First-principles data

alpha-gallium(III) nitride, substitutional scandium impurity at the gallium site neighboring the fluorine interstitial, charge 0, spin 1/2, about Cs symmetry | PBEsol on HSE06 geometries (remark: this charge is never the stable one) | sum of F atomic spin populations 0.09 electrons | sum of Ga atomic spin populations 0.01 electrons | sum of N atomic spin populations 0.91 electrons | sum of Sc atomic spin populations 0.00 electrons